## Cs2AgPCl6 (#123), external pressure of 6 GPa
DFT-PBE results
lattice parameter a: 4.901 Å
c lattice constant: 10.13 Å
calculated density: 4.214 g/cc
mean nearest-neighbour distance: 2.614 Å
average nearest-neighbor distance at the 6-coordinate P site: 2.407 Å

## TaVN2 (#174), -0.75% axial strain in the [1-100] direction
DFT-PBE results
lattice parameter a: 5.060 Å
c lattice constant: 5.647 Å
calculated density: 10.29 g/cc
mean nearest-neighbour distance: 2.014 Å
d_min(V–first shell): 1.923 Å
first-shell V bond distance (max.): 2.092 Å

## WTiO4 (#47), (100) in-plane biaxial strain of -1.5%
DFT-r2SCAN results
lattice parameter a: 2.903 Å
cell length b: 6.658 Å
c lattice constant: 6.673 Å
calculated density: 7.614 g/cc
mean nearest-neighbour distance: 1.955 Å
d_min(W–first shell): 1.930 Å

## AlBSb2 (#160), (0001) in-plane biaxial strain of +1.5%
DFT-r2SCAN results
lattice parameter a: 4.095 Å
c lattice constant: 20.18 Å
calculated density: 4.782 g/cc
mean nearest-neighbour distance: 2.411 Å
d_min(B–first shell): 2.296 Å
first-shell B bond distance (max.): 2.467 Å